Calculated properties

orthorhombic Cd2HgSeTe2 (Cmc21, #36) | HSE06 | lattice parameter a 13.63 Å | b lattice parameter 7.860 Å | c-axis lattice parameter 7.439 Å | D_calc 6.330 g/cm^3 | mean distance to the closest neighbouring atom 2.723 Å | minimum atomic pair distance r_min 2.661 Å